First-principles data

At the DFT (r2SCAN) level, YSc$_2$AlN$_4$ (yttrium scandium aluminum nitride) in Pmmm (remark: doubtful: it includes the strain energy of another functional's geometry) shows an energy of mixing from YSc3N4 and YAl3N4 in the Pmmm structure of 15.18 meV/atom.